| formula | space group | system | theory | remark | result |
|---|---|---|---|---|---|
| monoclinic HfO$_2$ | P2$_1$/c | pair made of an interstitial nitrogen atom and an interstitial nitrogen atom, charge -1, spin 1/2, about Ci symmetry, nucleus: O with 4 Hf at 2.13 to 2.24 Å, 3.97 Å from the atom with the most spin, mean of 2 alike | DD-PBE0 on HSE06 geometries | - | isotropic part of the ¹⁷O hyperfine tensor -2.92 MHz; anisotropic ¹⁷O hyperfine coupling constant b (A∥ = a + 2b) -1.14 MHz; ¹⁷O quadrupole coupling constant 0.57 MHz; net spin within the atom's Voronoi cell 0.007 electrons |
| a-InGaZnO$_4$ | - | O atom (bonded to 1 In, 1 Ga and 1 Zn; 2.80 Å from the defect) at interstitial H (charge +1; as a hydroxyl; nearest metals Zn at 2.2 Å, Ga at 2.3 Å, In at 2.4 Å, In at 2.6 Å and Zn at 2.7 Å) | r2SCAN meta-GGA | not checked against measurements; a learned potential made the glass; without the cell's charged background, about 0.2 eV higher per unit of positive charge; with the core hole its sign may differ | initial-state O 1s binding energy relative to the average for oxygen in the defect-free film -0.01 eV; initial-state ΔBE(O 1s) vs. the same atom without the defect 0.17 eV |
| WF6 adsorbed on hydroxylated monoclinic ZrO2(-111), with 4.5 bridging OH per nm² | - | coverage 0.75 per nm², intact | rev-vdW-DF2//r²SCAN+rVV10 | not checked against measurements; a bond of the surface opens | adsorption energy, negative when adsorption is favourable -2.19 eV |
| bare W(110) surface | - | reaction Hf(NMe2)4 → C8H23HfN4* + H* (by C-H scission; Hf(NMe2)4 = tetrakis(dimethylamido)hafnium) at a full inhibitor layer of acetic acid (bound by AcOH → C2H3O2* + ½ H2; 7.4 per nm²), less one molecule per cell,, surface cell area 1.48 nm² | r²SCAN+rVV10 | - | q$_{Bader}$ of the reacting W atom at the transition state 0.22 e; q$_{Bader}$ of the reacting C atom at the transition state 0.54 e; q$_{Bader}$ of the reacting H atom at the transition state -0.30 e |
| bare Ru(0001) surface | - | reaction [C6H17N2Si]* + Ru(dmpd)2 → dmpd* + [C6H17N2Si]Ru(dmpd)* (Ru(dmpd)2 = bis(2,4-dimethylpentadienyl)ruthenium) at a full inhibitor layer of bis(dimethylamino)dimethylsilane (bound by SiMe2(NMe2)2 → SiC6H17N2* + ½ H2; 1.9 per nm²), surface cell area 1.57 nm² | optB88-vdW//r²SCAN+rVV10 | not checked against measurements; from a constrained structure, not a true saddle | transition-state energy referenced to the reactants at infinite separation 2.83 eV; activation energy from the adsorbed state 3.77 eV |
| Ir(111) + adatom | - | reaction Ir* + Hacac(g) → Ir(acac)(g) + 0.5 H2(g) at the added Ir atom (originally bonded to 3 Ir), 1.59 nm² supercell | rev-vdW-DF2//r²SCAN+rVV10 | not checked against measurements; its electronic state is in doubt | overall energy of reaction per atom etched 3.55 eV |
| amorphous SiO2 with 4.1 OH per nm² | - | reaction [C4H10O2Si]H* + MoCl5 → [C4H10O2Si]MoCl4* + HCl at a full inhibitor layer of butyltrihydroxysilane (bound by Si(nBu)(OH)3 + H* → SiC4H11O2* + H2O; 2.8 per nm²), 1.45 nm² cell, gas at 10 Pa | transition-state theory on optB88-vdW//r²SCAN+rVV10 | not checked against measurements; an unconfirmed saddle; one patch of a glass that a learned potential made; the slab has a lower form; with estimated vibrations | Arrhenius activation energy of the reaction from the adsorbed state at 400 °C 0.96 eV; lg(k/s⁻¹) for the reaction starting from the adsorbed state, 400 °C 6.0; log10 of the back-reaction rate constant in s⁻¹ at 400 °C 8.2; log10 of the reactive sticking coefficient at 400 °C -2.3 |
| reaction AlH2(N(CH3)2)* → AlH2* + N(CH3)2* on Al-terminated γ-TiAl(110) | - | - | RPBE//rev-vdW-DF2 | this method puts whole depositions too far uphill | Δ$_r$E for separately adsorbed species 0.38 eV |
| free pair of neutral fluorine and yttrium atoms | - | most stable electronic state found, E = 0 for the dissociated atoms | scalar-relativistic ωB97M-V | not checked against measurements | interaction energy ΔE$_{int}$ at 0.45 Å 980.8 eV; interaction energy ΔE$_{int}$ at 0.5 Å 733.2 eV; interaction energy ΔE$_{int}$ at 0.6 Å 423.0 eV; interaction energy ΔE$_{int}$ at 0.7 Å 242.6 eV; interaction energy ΔE$_{int}$ at 0.8 Å 139.3 eV; interaction energy ΔE$_{int}$ at 0.9 Å 81.15 eV |
| H-Si(110) surface with each top Si atom singly terminated | - | etch step (*Si)SiCl3 → *SiCl + SiCl2(g) (SiCl2 leaving; once the site has reacted with 2 HCl), cell area 1.25 nm² | r²SCAN+rVV10 | may include the relief of strain in an etched pit | Δμ per cell along the outward normal (final minus initial surface, any gaseous product removed) 0.29 e Å |
| reaction TaH3Cp2* + H* → TaH3(Cp)* + CpH* on Si-terminated TaSi2(10-12) | - | - | RPBE//rev-vdW-DF2 | this method puts whole depositions too far uphill; the surface itself rearranges | Δ$_r$E for separately adsorbed species -0.75 eV |
| cyclo[CH2CH2CH2CH2CH2] adsorbed on Si-terminated C54-TiSi2(111) | - | - | r²SCAN+rVV10//rev-vdW-DF2 | the same calculation in rev-vdW-DF2 missed its lab check | surface binding energy of the adsorbate, E$_b$ (negative if bound) -0.41 eV; formation energy with CH$_4$(g) and H$_2$(g) as reference states 3.52 eV |
| TiCl$_2$Br⁺ formation from gas-phase TiCl$_3$Br (e⁻ + TiCl$_3$Br → TiCl$_2$Br⁺ + Cl + 2e⁻) | - | - | B2GP-PLYP-D3(BJ)//ωB97X-D3(BJ) | not checked against measurements | 0 K thermochemical threshold energy 12.65 eV |
| [Bi(H$_2$O)$_8$]³⁺(aq) + C$_6$H$_4$O$_2$²⁻(aq) ⇌ [Bi(C$_6$H$_4$O$_2$)(H$_2$O)$_3$]⁺(aq) + 5 H$_2$O | - | ligand, in any protonation state: catecholate | LC-ωPBE-D3(BJ)/SMD//B3LYP-D4 with no outer waters | the same calculation in ωB97M-V/SMD missed its lab check; the method's mean absolute error on like measurements is 8.8 log units | log K for binding at 25 °C 45.8 |
| HfO$_2$:Pb (Pca2₁, 6.25% cation-site substitution, 3.12% of O sites vacant for charge balance) | - | zero pressure, one Hf$_{30}$Pb$_2$O$_{62}$ SQS | r2SCAN meta-GGA | - | tr(ε^S)/3 (static, relative) 22.7; long-axis (a) static dielectric constant, strain-clamped 20.9; clamped static relative permittivity along b 23.2; static relative permittivity ε$_r$ along the polar c-axis at constant strain 23.9 |
| 4H-SiC | - | manganese on the silicon site, 4H polytype, charge 0, spin 3/2, on the hexagonal site of Si, about C3v symmetry, nucleus: Si with 4 C at 1.87 to 1.89 Å, 3.12 Å from the atom with the most spin, mean of 3 alike | r²SCAN on HSE06 geometries | may be spin-contaminated; the isotropic part lacks core polarization | isotropic hyperfine constant a(²⁹Si) -15.5 MHz; A$_{dip}$(²⁹Si) (A∥ = A$_{iso}$ + 2A_dip) -1.07 MHz |
| c-CCH(O)CH$_2$CH$_2$CCHCH$_2$CH/Rh(211) | - | - | RPBE//rev-vdW-DF2 | the same calculation in rev-vdW-DF2 missed its lab check | energy of formation from H$_2$O(g), CH$_4$(g) and H$_2$(g) 10.57 eV |
| unimolecular gas-phase decomposition of WF$_5$(NH$_2$) to WF$_5$ + NH$_2$ | - | - | PBE0-D3(BJ)//ωB97X-D3(BJ) | not checked against measurements | bond dissociation energy at 0 K 3.32 eV |
| unimolecular gas-phase decomposition of Ge(SiH$_3$)$_3$ to Ge(SiH$_3$)$_2$ + SiH$_3$ | - | - | PBE0-D3(BJ)//ωB97X-D3(BJ) | not checked against measurements | bond dissociation energy at 0 K 2.41 eV |
| the gas-phase reaction Zr(NMe2)3 → Zr(NMe2)2 + NMe2 | - | - | PBE0-D3(BJ) | not checked against measurements; a ground state's spin is unsure | bond dissociation enthalpy (BDE) at 298 K 370.0 kJ/mol; ΔS of reaction at T = 298 K and p = 1 bar 175 J/(mol K) |
| amorphous Si$_3$N$_4$ with surface densities of 4.3 NH$_2$ and 4.3 NH per nm² | - | reaction [C5H7O2]* + HfCp2Me2 → Me* + [C5H7O2]Hf(C5H5)2Me (HfCp2Me2 = bis(cyclopentadienyl)dimethylhafnium) at a full inhibitor layer of acetylacetone (enol) (bound by Hacac + NH2* → C5H7O2* + NH3; 3.4 per nm²), less one molecule per cell,, 1.16 nm² supercell, gas pressure 10 Pa | transition-state theory on rev-vdW-DF2//r²SCAN+rVV10 | not checked against measurements; from a constrained structure, not a true saddle; its edge-sharing tetrahedra may be unusually reactive; one patch of a glass that a learned potential made; the slab has a lower form; with estimated vibrations | lg(k/s⁻¹) for the reaction starting from the adsorbed state, 250 °C -30.8 |
| polar orthorhombic (Pca21) HfO2 with Y on 6.25% of the cation sites, Ce on 3.12% of the cation sites and compensating vacancies on 1.56% of the O sites | - | stress-free, one quasi-random Hf29Y2CeO63 cell | r²SCAN+rVV10 | - | volume per cation site 33.68 Å^3; mean anion polar displacement (fluorite reference) 0.265 Å |
| Hf$_{0.5}$Zr$_{0.5}$O$_2$:Y (Pca2₁, 6.25% cation-site substitution, 1.56% of O sites vacant for charge balance) | - | (111) film, biaxial strain ε = +2%, one quasi-random cation arrangement in a Hf$_{15}$Zr$_{15}$Y$_2$O$_{63}$ cell | DFT-LDA | not checked against measurements | tr(ε^S)/3 (static, relative) 26.0; static dielectric constant perpendicular to the film plane at constant strain 25.0; ⟨ε$_∞$⟩ 5.23; long-axis (a) static dielectric constant, strain-clamped 21.4; clamped static relative permittivity along b 27.3; static relative permittivity ε$_r$ along the polar c-axis at constant strain 29.2 |
| LaMgGa | P-62m | r2SCAN structure | r²SCAN + Boltzmann transport with a constant mean free path | this method missed its lab check; the bands' parts of the mean Hall coefficient nearly cancel, so unequal scattering could change even its sign; so anisotropic that a polycrystal's value can lie far from the mean | apparent carrier concentration from the magnitude of the mean Hall coefficient at 295 K 0.171 ×10²² cm⁻³; μ$_H$/λ at 295 K (mean free path λ in nm) 2.64 cm2/V·s |
| cubic diamond (C) | - | substitutional fluorine, charge +2, spin 1/2, about C3v symmetry, nucleus: C with 4 C at 1.47 to 1.57 Å, 1.47 Å from the atom with the most spin, mean of 3 alike | r²SCAN on HSE06 geometries | - | net spin within the atom's Voronoi cell -0.007 electrons |
| third intermediate in the aqueous cleavage of the Sn-O bond of Sn(CH3)(OH)2-OSn(OH)2CH3 (a cluster model of a tin-oxo resist) by two HF | - | 3 further explicit waters, etchant at 1 mol/L, its parts already together, a path on which the metal first binds the new group; at this point: with the bond whole and a new group other than water on the metal | B3LYP-D4/C-PCM | - | Sn-O bond distance (bond to the leaving group) 1.990 Å |
| isolated Mn atom on defective free-standing ML 1T-HfS$_2$ (one V_S, upper S sublayer) | - | adsorption site on approach from below | r²SCAN+rVV10 | the spin state depends on the k-mesh | atomic moment of manganese by Hirshfeld analysis 3.15 μB; net spin moment 1 μB |
| the gas-phase dissociation GeMe2F2 → GeMeF2 + CH3 | - | - | r²SCAN-D4//ωB97X-D3(BJ) | not checked against measurements | bond dissociation energy at 0 K 3.22 eV |
| amorphous mixed oxide of indium, gallium and zinc in the atomic proportions 2:1:1 | - | In atom (bonded to 5 O at 2.07 to 2.31 Å), quenched structure 2, no defects | HSE06 on r²SCAN geometries | such values missed their lab check, which had only other elements; a learned potential made the glass | ¹¹⁵In quadrupolar coupling constant C_Q 223 MHz |
| gas-phase dissociation SiH2(OtBu)⁻ → SiH2⁻ + OtBu | - | - | ωB97M-V//ωB97X-D3(BJ) | not checked against measurements | energy of dissociation at 0 K 3.97 eV |
| reaction WOF$_2$(g) + e⁻ → WOF⁻(g) + F(g) | - | - | PBE0-D3(BJ)//ωB97X-D3(BJ) | not checked against measurements; a ground state's spin is unsure | 0 K thermochemical threshold energy 4.28 eV |
| pristine Cu(100) | - | ordered monolayer of the thiol C2H6S (R-SH → RS* + ½ H2, R = ethyl), Γ = 3.94 molecules nm⁻², 1/cell | rev-vdW-DF2 | not checked against measurements; without the metal adatoms that real thiolates bind | energy change per molecule on reaction of the gas with the uncoated surface (negative if energy is released) -1.55 eV; ΔE$_{rxn}$ per unit area (vs uncoated surface + gas, negative if exothermic) -6.1 eV/nm² |